First-principles data

Q: What does transition-state theory on r2SCAN+rVV10 give for the reaction [C5H7O2]* + Ru(EtCp)(NC4H4) → EtCp* + [C5H7O2]Ru(NC4H4)* (Ru(EtCp)(NC4H4) = (ethylcyclopentadienyl)(pyrrolyl)ruthenium) at a full inhibitor layer of acetylacetone (enol) (bound by Hacac → C5H7O2* + ½ H2; 3.4 per nm²) on bare TiN(100) (1.78 nm² cell, gas at 10 Pa) (remark: not checked against measurements; from a constrained structure, not a true saddle; its electronic state is in doubt; the final products' energy is unknown; with estimated vibrations)?
A: The log10 of the site-normalised net rate (s⁻¹) at 150 °C, parallel reactions not considered is -75.2, the log10 of the site-normalised net rate (s⁻¹) at 250 °C, parallel reactions not considered is -61.0 and the log10 of the site-normalised net rate (s⁻¹) at 350 °C, parallel reactions not considered is -51.4.

Task: estimate the transition-state theory on rev-vdW-DF2//r2SCAN+rVV10 result for the reaction [C8H17O3P]H* + MoO2Cl2 → [C8H17O3P]MoO2Cl* + HCl at a full inhibitor layer of octylphosphonic acid (bound by OctPO3H2 + OH* → PC8H18O3* + H2O; 4.1 per nm²) on non-crystalline SiO2 with 4.1 surface OH groups per square nanometer (1.45 nm² cell, gas at 10 Pa) (remark: not checked against measurements; a chelated product may be lower; an unconfirmed saddle; one patch of a glass that a learned potential made; the slab has a lower form; with estimated vibrations).
Answer: log10 of the reverse rate constant in s⁻¹ at 400 °C 11.6